{"compound": "orthorhombic AlTcGe", "space_group": "Cmcm", "method": "r²SCAN", "B0 [GPa]": 185}
{"compound": "tetragonal WNbC", "space_group": "P4/nmm", "method": "r²SCAN", "B0 [GPa]": 288}